AlN(0001), with NH2 on three in four of the top Al atoms and NH3 on the rest, F atom (in C5HF6O2, which has no bond to the surface; bonded to C; one of 6 alike) of reacted hexafluoroacetylacetone (enol) (split into C5HF6O2 (with no bond to the surface) and H (on N)), coverage 1.00 per nm² | r2SCAN on r2SCAN+rVV10 geometries (remark: the slab has an unscreened polarization field; other products may be lower) | F Bader charge (ground state) -0.67 e | Bader charge of F with the core hole (hole charge included) 0.07 e | gain in QTAIM electron population of the adsorbate due to the core hole (exaggerates the charge transfer) 0.05 | max–min spread in initial-state F 1s chemical shifts among like atoms 0.18 eV
bare cubic TaN(100), distorted, F atom (bonded to Ta of the surface; F-surface Ta 1.88 Å) of reacted hexafluorobutadiene (split into C4F2 (on N and Ta) and 4 × F (on Ta)), coverage 0.65 per nm² | r2SCAN on r2SCAN+rVV10 geometries (remark: the thin slab distorts; the surface is metastable, as it has a lower form; other products may be lower) | F Bader charge (ground state) -0.66 e | Bader charge of F with the core hole (hole charge included) 0.01 e | gain in QTAIM electron population of the adsorbate due to the core hole (exaggerates the charge transfer) 0.45
alpha-quartz SiO2 [P3221], F on O's site next to a vacancy of O, charge +1, atom: F with 2 Si at 1.73 to 1.83 Å, part of the defect | DFT (r2SCAN) | net Bader charge on F in the ground state -0.89 e
baddeleyite (ZrO₂), F interstitial neighboring substitutional Al on the Zr site (Fᵢ–Al_Zr), charge -2, on the O site with 3 Zr at 2.05 to 2.16 Å, atom: F with 3 Zr at 2.16 to 2.45 Å, 7 O at 2.39 to 2.77 Å and 1 Al at 2.74 Å, part of the defect | DFT (r2SCAN) | net Bader charge on F in the ground state -0.80 e
pristine am-InGaZnO₄ surface, F atom (bonded to Ga and Zn of the surface) of reacted F2 (split into F (on Ga and Zn) and F (on Zn)), coverage 0.86 per nm² | r2SCAN on r2SCAN+rVV10 geometries (remark: one small patch, and a learned potential made the glass; other products may be lower) | F Bader charge (ground state) -0.75 e | Bader charge of F with the core hole (hole charge included) -0.01 e | gain in QTAIM electron population of the adsorbate due to the core hole (exaggerates the charge transfer) 0.25
NH₂/NH-terminated a-Si₃N₄ (4.3 NH₂ nm⁻², 4.3 NH nm⁻²), F atom (in HF, which has no bond to the surface; bonded to H; accepting an H bond from N, donating an H bond to F) of reacted NF3 (split into N2 (with N from the slab, with no bond to the surface), 2 × F (on Si) and HF (with H from the slab, with no bond to the surface)), coverage 0.86 per nm² | r2SCAN on r2SCAN+rVV10 geometries (remark: one small patch, and a learned potential made the glass; the surface is metastable, as it has a lower form; other products may be lower) | F Bader charge (ground state) -0.82 e | Bader charge of F with the core hole (hole charge included) -0.02 e | gain in QTAIM electron population of the adsorbate due to the core hole (exaggerates the charge transfer) 0.14
pristine cobalt (0001) substrate, F atom (in F5Mo; bonded to Mo, and to Co of the surface; F-Mo 1.94 Å, F-surface Co 2.10 Å; one of 2 alike) of reacted MoF6 (split into F5Mo (on Co) and F (on Co)), coverage 1.19 per nm² | r2SCAN on r2SCAN+rVV10 geometries (remark: other products may be lower) | F Bader charge (ground state) -0.65 e | Bader charge of F with the core hole (hole charge included) -0.03 e | gain in QTAIM electron population of the adsorbate due to the core hole (exaggerates the charge transfer) 0.66
Ni1 Si1 [Pnma], F interstitial (Fᵢ), most stable site, F next to 1 Si and 2 Ni, host Si displaced off the lattice sites | DFT (r2SCAN) | Bader charge on F -0.91 e | F Bader volume 8.9 Å^3
gaseous hydrogen fluoride (HF), F atom (bonded to H), isolated molecule | r2SCAN on r2SCAN+rVV10 geometries | F Bader charge (ground state) -1.00 e | Bader charge of F with the core hole (hole charge included) 0.00 e
pristine molybdenum (110) substrate, F atom (bonded to 3 Mo of the surface) of reacted CF2 (split into CF (on Mo) and F (on Mo)), coverage 0.89 per nm² | r2SCAN on r2SCAN+rVV10 geometries (remark: other products may be lower) | F Bader charge (ground state) -0.75 e | Bader charge of F with the core hole (hole charge included) -0.09 e | gain in QTAIM electron population of the adsorbate due to the core hole (exaggerates the charge transfer) 0.34
cubic CaF₂, substitutional La on the Ca site (LaCa), charge +1 | DFT (r2SCAN) | 8-atom average of the F net atomic charge (Bader) at 2.4 Å from the defect center -0.83 e | 7-atom average of the Ca net atomic charge (Bader) at 3.9 Å from the defect center 1.69 e
one fluorine atom introduced into the amorphous Ru₅₀Ta₅₀ structure, in one cell, at the highest saddle of the easiest endless path, with nearby atoms Ta 2.09, Ta 2.18, Ta 2.18, Ru 2.20 Å away | DFT (r2SCAN) (remark: a learned potential made the glass) | Bader charge on F -0.83 e | approximate partial atomic volume of fluorine 9.9 Å^3 | largest single-atom displacement in the host matrix (species: Ru) 0.75 angstrom
Si(100)-(2×1), with one H on each dimer atom, F atom (bonded to Si of the surface; one of 2 alike) of reacted NF3 (split into FN (on Si) and 2 × F (on Si)), coverage 0.85 per nm² | r2SCAN on r2SCAN+rVV10 geometries (remark: other products may be lower) | F Bader charge (ground state) -0.84 e | Bader charge of F with the core hole (hole charge included) -0.03 e | gain in QTAIM electron population of the adsorbate due to the core hole (exaggerates the charge transfer) 0.17 | max–min spread in initial-state F 1s chemical shifts among like atoms 0.08 eV
hydrogen-passivated Si₀.₅Ge₀.₅(100)-2×1 surface (one H on each dimer atom), F atom (in CF2; bonded to C; one of 2 alike) of reacted CF2 (inserted into a surface Ge-Si bond), coverage 0.82 per nm² | r2SCAN on r2SCAN+rVV10 geometries (remark: one random arrangement of the alloy; other products may be lower) | F Bader charge (ground state) -0.67 e | Bader charge of F with the core hole (hole charge included) 0.04 e | gain in QTAIM electron population of the adsorbate due to the core hole (exaggerates the charge transfer) 0.41
a-Al₂O₃ with OH coverage of 7.2 nm⁻², F atom (bonded to Si; accepting an H bond from O; one of 2 alike) of intact adsorbed SiF2, coverage 0.90 per nm² | r2SCAN on r2SCAN+rVV10 geometries (remark: one small patch, and a learned potential made the glass; the surface is metastable, as it has a lower form; a bond of the surface opens) | F Bader charge (ground state) -0.88 e | Bader charge of F with the core hole (hole charge included) -0.06 e | gain in QTAIM electron population of the adsorbate due to the core hole (exaggerates the charge transfer) 0.12 | max–min spread in initial-state F 1s chemical shifts among like atoms 0.20 eV
pristine tungsten (110) substrate, F atom (bonded to 2 W of the surface) of the adsorbed product of the step MoF6 → MoF5* + F*, coverage 0.88 per nm² | r2SCAN on r2SCAN+rVV10 geometries (remark: the product may have lower forms) | F Bader charge (ground state) -0.71 e | Bader charge of F with the core hole (hole charge included) -0.06 e | gain in QTAIM electron population of the adsorbate due to the core hole (exaggerates the charge transfer) 0.41
wurtzite GaN [P63mc], F on N's site next to F on N's site, charge 0, atom: F with 3 Ga at 1.92 to 2.35 Å and 1 F at 2.46 Å, part of the defect | DFT (r2SCAN) | net Bader charge on F in the ground state -0.82 e
fluorinated hexagonal La2O3(0001), with 15.0 F per nm², surface F atom (bonded to 3 La; 0.2 Å below the surface's top heavy atom; one of 10 alike) | r2SCAN on r2SCAN+rVV10 geometries (remark: one of several forms of this termination; the surface is metastable, as it has a lower form) | F Bader charge (ground state) -0.80 e | max–min spread in initial-state F 1s chemical shifts among like atoms 0.91 eV
hydroxylated monoclinic HfO2(-111), with 2.3 terminal OH and 2.3 bridging OH per nm², F atom (bonded to C; one of 6 alike) of intact adsorbed octafluorocyclobutane, coverage 0.76 per nm² | r2SCAN on r2SCAN+rVV10 geometries | F Bader charge (ground state) -0.65 e | Bader charge of F with the core hole (hole charge included) 0.08 e | gain in QTAIM electron population of the adsorbate due to the core hole (exaggerates the charge transfer) 0.07 | max–min spread in initial-state F 1s chemical shifts among like atoms 0.28 eV
bare C54-phase TiSi₂(001), F atom (bonded to Ti of the surface; one of 2 alike) of reacted MoF6 (split into F4Mo (on Si and Ti) and 2 × F (on Ti)), coverage 0.64 per nm² | r2SCAN on r2SCAN+rVV10 geometries (remark: the thin slab distorts; the surface is metastable, as it has a lower form; other products may be lower) | F Bader charge (ground state) -0.66 e | Bader charge of F with the core hole (hole charge included) 0.00 e | gain in QTAIM electron population of the adsorbate due to the core hole (exaggerates the charge transfer) 0.42
Ru(0001), with a quarter layer of O in hcp hollows (2×2), F atom (bonded to 3 Ru of the surface) of reacted SF4 (split into F3S (on Ru) and F (on Ru)), coverage 0.99 per nm² | r2SCAN on r2SCAN+rVV10 geometries (remark: other products may be lower) | F Bader charge (ground state) -0.64 e | Bader charge of F with the core hole (hole charge included) -0.04 e | gain in QTAIM electron population of the adsorbate due to the core hole (exaggerates the charge transfer) 0.48
bare Ir(111), F atom (in F5Mo; bonded to Mo, and to Ir of the surface; one of 2 alike) of the adsorbed product of the step MoF6 → MoF5* + F*, coverage 0.98 per nm² | r2SCAN on r2SCAN+rVV10 geometries (remark: the product may have lower forms) | F Bader charge (ground state) -0.63 e | Bader charge of F with the core hole (hole charge included) -0.02 e | gain in QTAIM electron population of the adsorbate due to the core hole (exaggerates the charge transfer) 0.60
bare Cu(111), F atom (bonded to 3 Cu of the surface; one of 2 alike) of reacted XeF2 (split into Xe (with no bond to the surface) and 2 × F (on Cu)), coverage 1.14 per nm² | r2SCAN on r2SCAN+rVV10 geometries (remark: other products may be lower) | F Bader charge (ground state) -0.72 e | Bader charge of F with the core hole (hole charge included) -0.07 e | gain in QTAIM electron population of the adsorbate due to the core hole (exaggerates the charge transfer) 0.38
an extra F atom in amorphous Ta2N, in one cell, at the highest saddle of the easiest endless path, with nearby atoms Ta 2.08, Ta 2.10, Ta 2.12, N 2.38, Ta 2.54 Å away | DFT (r2SCAN) (remark: a learned potential made the glass) | Bader charge on F -0.82 e | approximate partial atomic volume of fluorine 12.2 Å^3 | largest single-atom displacement in the host matrix (species: Ta) 0.57 angstrom
4H-SiC, C vacancy neighboring substitutional F on the C site (VC–FC), 4H polytype, charge +1, on the C site with 4 Si at 1.89 Å and the C site with 4 Si at 1.88 to 1.90 Å, atom: F with 1 Si at 1.64 Å, part of the defect | DFT (r2SCAN) | net Bader charge on F in the ground state -0.96 e
F-terminated rutile GeO₂(110) (terminal F: 5.6 nm⁻², bridging F: 5.6 nm⁻²), surface F atom (bonded to Ge; level with the surface's top heavy atom; one of 6 alike) | r2SCAN on r2SCAN+rVV10 geometries | F Bader charge (ground state) -0.69 e | Bader charge of F with the core hole (hole charge included) 0.04 e
clean Si-Co-Si trilayer-terminated CoSi₂(111), F atom (in CF2; bonded to C; one of 2 alike) of reacted CF3 (split into CF2 (on Co and Si) and F (on Si)), coverage 0.91 per nm² | r2SCAN on r2SCAN+rVV10 geometries (remark: other products may be lower) | F Bader charge (ground state) -0.67 e | Bader charge of F with the core hole (hole charge included) 0.02 e | gain in QTAIM electron population of the adsorbate due to the core hole (exaggerates the charge transfer) 0.67
hydroxylated MgO(111), with 13.1 bridging OH per nm², F atom (in C2F3O2; bonded to C; accepting an H bond from O; one of 3 alike) of the adsorbed product of the step OH* + CF3COOH → O2CCF3* + H2O, coverage 1.09 per nm² | r2SCAN on r2SCAN+rVV10 geometries (remark: the product may have lower forms) | F Bader charge (ground state) -0.67 e | Bader charge of F with the core hole (hole charge included) 0.06 e | gain in QTAIM electron population of the adsorbate due to the core hole (exaggerates the charge transfer) 0.09 | max–min spread in initial-state F 1s chemical shifts among like atoms 0.24 eV